Calculated properties

We ran DFT-PBE on HfZrPtP [P21/m] and found that its ⟨dNN⟩ (Pt site, 2-fold coordination) is 2.529 Å.